Computed values

When the reaction Al(CH3CH(CH2)CH3)(Me-amd)* → Al(CH3CH(CH2)CH3)* + Me-amd* on Al/Sc-terminated Al3Sc(111) (Me-amd: N,N'-dimethylacetamidinate) is calculated with RPBE//rev-vdW-DF2 (remark: this method puts whole depositions too far uphill), the Δ_rE for separately adsorbed species is 0.44 eV.

When Sc in place of Al paired with Sc in place of Al at the 180° domain wall on (11-20) in wurtzite AlN (the armchair inversion boundary, charge 0, defect at (0.333, 0.667, 0) and (-0.333, 0.333, -0.5) of the non-polar parent's cell, one defect per 107 Å² of wall) is calculated with HSE06 on r2SCAN+rVV10 geometries (remark: not checked against measurements), the E_b to the domain wall (positive if attractive) is 0.118 eV and the abs(E_domain 1 − E_domain 2) of the defect is 0.000 eV.

When an isolated Ru adatom on Ru(0001) with 0.25 ML S is calculated with r2SCAN+rVV10 (remark: functionals disagree on its spin; the added element's arrangement is assumed), the d_min(adatom–Ru) at the lowest-energy adsorption site is 2.42 angstrom, the height above the topmost atom of the clean surface at the most stable adsorption site is 0.27 angstrom, the net atomic charge from Bader analysis at the most stable site is 0.34 e and the absolute Hirshfeld spin moment of the adatom at its most stable site is 1.48 μB.

We ran DFT (r2SCAN) on N in an interstitial position (N_i) in quartz (SiO2) [#154] (charge +1, atom: N with 1 O at 1.22 Å and 2 Si at 1.86 to 1.88 Å, part of the defect) and found that its N Bader charge q (ground state) is -0.52 e.

When [PO(OH)3] dissolved in water (tetrahedral, singlet) is calculated with B3LYP-D4/C-PCM with no outer waters, the maximum harmonic frequency ω_max is 3746 1/cm.

When PH3 adsorbed on 2×1-reconstructed Ge(100) with both atoms of each dimer terminated by one H apiece (1.28 nm² cell) is calculated with r2SCAN+rVV10 (remark: not checked against measurements), the adsorption energy of the intact molecule, negative when bound is -0.23 eV.

When a Ga atom (bonded to 4 O at 1.82 to 1.91 Å) in InGaZnO4 in the amorphous phase (defect-free, quenched sample 1) is calculated with DFT (r2SCAN) (remark: such values missed their lab check; a learned potential made the glass), the ⁷¹Ga quadrupole coupling constant (C_Q) is 18.8 MHz and the asymmetry η_Q of the quadrupole coupling tensor is 0.47.

When wurtzite-type AlN with boron substituted on 16.7% of the cation sites (stress-free, one quasi-random Al40B8N48 cell, single domain) is calculated with DFT-PBEsol (remark: the same calculation in r2SCAN+rVV10 missed its lab check), the piezoelectric charge constant d33 is 4.9 pm/V, the piezoelectric charge constant d31 is -2.0 pm/V, the piezoelectric charge constant d15 is -1.8 pm/V and the effective piezoelectric coefficient d33,f of a clamped film along c is 3.61 pm/V.

We ran hybrid DFT (HSE06) on F on O's site next to interstitial F in monoclinic HfO2 [P21/c] (charge -1, spin 1/2, on the O site with 3 Hf at a mean 2.08 Å, about C1 symmetry, nucleus: F with 3 Hf at 2.18 to 2.30 Å, 1 F at 2.23 Å and 1 O at 2.39 Å, part of the defect, 2.3 Å from the atom with the most spin) and found that its net spin within the atom's Voronoi cell is 0.007 electrons and its atomic p spin population ρ_p (PAW sphere) is 0.001 electrons.

We ran hybrid DFT (HSE06) on Cu in an interstitial position (Cu_i) in alpha-Al2O3 [#167] (in the lowest form on its migration path) (remark: not checked against measurements) and found that its V_rel (q = +2, E_F = VBM) is 12.0 Å^3 and its trace of the relaxation volume tensor for q = +2, E_F at the CBM is 28.4 Å^3.

When rutile TiO2 with 2 Al for Ti and 1 O vacancy in 8 formula units (lowest arrangement found, (110) film at 0% biaxial strain, space group Cm, the ideal rutile cell's axes a ≤ b) is calculated with PBEsol on r2SCAN+rVV10 geometries (remark: not checked against measurements), the average BEC of O along a is -2.54 e, the site-averaged b-axis Born effective charge of oxygen is -2.54 e and the mean oxygen Born dynamical charge along c is -3.02 e.

We ran HSE06 on r2SCAN geometries on an In atom (bonded to 6 O at 2.11 to 2.39 Å) in amorphous 3:1:1 indium-gallium-zinc oxide (defect-free, quenched sample 4) (remark: such values missed their lab check, which had only other elements; a learned potential made the glass) and found that its C_Q(¹¹⁵In) is 262 MHz.

When a Si dangling bond (backed by three Si) near the interface of Al2O3 on Si(001) (0.5 Å into the Si from interface 2, the lower (001) face of Si against Al2O3, total charge 0, reaction: Si• + H2O → Si-OH + H) is calculated with DFT (r2SCAN) (remark: one path at one site in one model; the released atom ends up bonded, not free; the start was held apart, and is no minimum; the path dips below its start; not checked against measurements), the forward barrier height is 0.82 eV.

When ZrO2:Sc,F (P21/c monoclinic) with 6.25% cation-site Sc and 3.12% anion-site F (stress-free, one quasi-random Zr30Sc2O62F2 cell) is calculated with DFT (LDA) (remark: not checked against measurements), the energy relative to the polar orthorhombic Pca2_1 phase is -38.1 meV per formula unit.

When the third transition state in the aqueous cleavage of the Ge-Si bond of GeH(GeH3)(SiH3)-SiH3 (a cluster model of SiGe) by F⁻ (3 further explicit waters, etchant at 1 mol/L, direct path with no adduct; at this point: H transfer) is calculated with ωB97M-V/SMD//B3LYP-D4, the IAO charge on the central Ge atom is 0.54 e and the IAO-derived partial atomic charge on the Si being displaced is -0.03 e.

We ran one-shot HSE06 on r2SCAN+rVV10 orbitals and geometries on an unsupported 8-cation-layer (110) slab cleaved from ferroelectric o-ZrO2 (Pca21) (polar axis c, at -1.5% biaxial strain, bare) (remark: not checked against measurements) and found that its surface energy γ (mean of both faces, relative to the equally strained crystal) is 1.60 J m-2, its energy relative to the unstrained bulk monoclinic (P21/c) phase is 531.8 meV per cation and its parent-crystal energy at the film's strain, referenced to the bulk monoclinic P21/c phase at zero strain is 81.1 meV per cation.

We ran CCSD(T)//ωB97X-D3(BJ) on MnO(OH)⁻ formation through loss of neutral OH in DEA to gaseous MnO(OH)2 (remark: not checked against measurements; some of this molecule's thresholds have a large triples correction; spin-contaminated) and found that its minimum energy thermochemically required for the reaction at 0 K is 1.31 eV.

When Co adatom formation via Co(CH3C(O)CHC(CH2)O)* → Co* + CH3C(O)CHC(CH2)O* on the Si-terminated (111) face of CoSi2 is calculated with optB88-vdW//rev-vdW-DF2 (remark: the same calculation in rev-vdW-DF2 missed its lab check; the saddle has no imaginary mode on a rigid slab; the surface itself rearranges; the barrier may be too low, as DFT didn't follow the whole path), the activation energy from the adsorbed reactant is 0.46 eV.

When the reaction of the SiO2 model cluster Si(OH)F2-OSiH3 with HF2⁻ and NH4⁺ in water that breaks the Si–O bond (3 further explicit waters, etchant at 1 mol/L, its parts already together, associative path) is calculated with r2SCAN-D4/SMD//B3LYP-D4 (remark: this method missed its lab check), the Gibbs free energy change from the separated reactants to the fourth intermediate (an adduct) at 25 °C is -3.7 kJ/mol, the relative Gibbs energy of transition state 5 (Si–O scission, 25 °C, separated reactants = 0) is 2.7 kJ/mol and the ΔG_PC relative to isolated reactants (T = 25 °C) is -17.3 kJ/mol.

When bare Si(111)-(2×2) with adatoms and rest atoms, with adsorbed HfCl4 (coverage 0.65 per nm², reacted: split into HfCl3 (on Si) and Cl (on Si), 1 Hf-Cl bond opened) is calculated with r2SCAN+rVV10 (remark: this method missed its lab check; other products may be lower), the reactive chemisorption energy, gas-phase reference (negative = exothermic) is -1.53 eV.

When a Cl atom (bonded to Ir of the surface) of reacted Cl2 (split into 2 × Cl (on Ir)) on Ir(111)-(2×2) with 0.25 ML of O in fcc sites (coverage 0.98 per nm²) is calculated with r2SCAN ΔSCF on r2SCAN+rVV10 geometries (remark: other products may be lower), the Cl 2p3/2 BE (vs. E_F, one-point calibration to experiment) is 196.81 eV.

When a Ge atom (bonded to 1 H at 1.51 Å and 3 O at 1.74 to 1.76 Å; 5.1 Å into the amorphous GeO2 from the interface) in a stack of nitrided Ge(001)/GeO2 stack is calculated with hybrid DFT (HSE06) (remark: one small model of the interface), the q_IAO(Ge) in the ground state is 1.38 e.

When the gas-phase EI fragmentation RuF2Cl + e⁻ → [RuF2]⁺ + Cl + 2e⁻ is calculated with r2SCAN-D4//ωB97X-D3(BJ) (remark: not checked against measurements), the minimum energy thermochemically required for the reaction at 0 K is 12.97 eV.

We ran ωB97M-V//ωB97X-D3(BJ) on the gas-phase dissociation SiOF(OH)⁺ → SiO(OH) + F⁺ (remark: not checked against measurements) and found that its energy of dissociation at 0 K is 12.84 eV.

We ran PBE0-D3(BJ)//ωB97X-D3(BJ) on the electron-attachment-induced fragmentation of vapor-phase IrO2F2 into IrOF2⁻ and neutral O (remark: not checked against measurements) and found that its minimum energy thermochemically required for the reaction at 0 K is 0.27 eV.

We ran B3LYP-D4/C-PCM with no outer waters on [CoCl2(H2O)4]+ in aqueous media (octahedral, singlet) (remark: a closed shell was kept, though an open one is lower) and found that its bond distance d(O–H) for the H with the most positive atomic charge is 0.975 angstrom, its zero-point vibrational energy (ZPVE) is 280.5 kJ/mol and its CN(Co) is 6.

We ran RPBE on rescaled r2SCAN geometries on one oxygen atom captured by a single vacancy in Ta [#229] (O next to 5 Ta, including the vacancy's formation, O taken from O2 gas) (remark: not checked against measurements) and found that its solution energy without ZPE correction is -1.32 eV and its solution energy E_sol with r²SCAN ZPE is -1.28 eV.

We ran DFT-PBEsol on Ba-alloyed SrTiO3 perovskite with 1 Ba on the Sr sublattice per 4 formula units ((001) film clamped to the lattice of LaNiO3, space group Cmm2, pseudocubic axes a ≤ b, single domain at 0 K and fixed strain) (remark: the same calculation in r2SCAN+rVV10 missed its lab check; for one orientation of the dopants; the cell is polar, so this may be a frozen ferroelectric's response; omits the quantum motion that keeps real SrTiO3 non-polar) and found that its isotropic average of the static dielectric tensor is 64.5, its static out-of-plane permittivity is 34.7, its zero-frequency relative permittivity along a is 70.0, its b-axis static dielectric constant is 88.8 and its ε_c(0) is 34.7.

We ran DFT (LDA) on wurtzite-type ZnO with calcium substituted on 8.33% of the cation sites ((0001) film at -3% biaxial strain, one quasi-random Zn44Ca4O48 cell) (remark: not checked against measurements) and found that its a-axis lattice constant is 3.134 angstrom and its unit-cell dimension along the c axis is 5.340 angstrom.

When interstitial Al (Al_i) in PtAl2 intermetallic [#225] is calculated with RPBE + dilute-defect thermodynamics (remark: not checked against measurements), the effective defect formation energy in the stoichiometric compound at low temperature is 0.60 eV.

When strontium-doped ZrO2 in the polar Pca2_1 phase, Sr on 3.12% of cation sites with compensating V_O on 1.56% of O sites ((001) film at -1% biaxial strain, one quasi-random Zr31SrO63 cell, uniform polarization reversal through the tetragonal structure) is calculated with DFT (LDA) (remark: the same calculation in r2SCAN+rVV10 missed its lab check; real films switch at far lower fields), the intrinsic E_c from the steepest slope of the path (forward) is 7.5 MV/cm and the intrinsic switching field from the maximum slope of the energy path, backward is 6.1 MV/cm.

When an isolated pair of neutral Cs and Pt atoms (lowest electronic state found, relative to the separate atoms) is calculated with scalar-relativistic Hartree-Fock (remark: not checked against measurements), the pair potential V(r) at r = 0.4 Å is 9007.5 eV, the pair potential V(r) at r = 0.45 Å is 6294.3 eV, the pair potential V(r) at r = 0.5 Å is 4557.7 eV, the pair potential V(r) at r = 0.6 Å is 2552.0 eV, the pair potential V(r) at r = 0.7 Å is 1481.7 eV and the pair potential V(r) at r = 0.8 Å is 894.2 eV.